DFT results

## As4SeS3Br4 (Cm)
r2SCAN+D3(BJ) results
remark: doubtful: the cell and its end members may not have kept one structure
E_mix (ref. AsSBr and AsSeBr, both P21/m): -2.001 meV atom⁻¹

## As2SeSBr2 (Pm)
RPA@r2SCAN results
E_mix (ref. AsSBr and AsSeBr, both P21/m): -0.288 meV atom⁻¹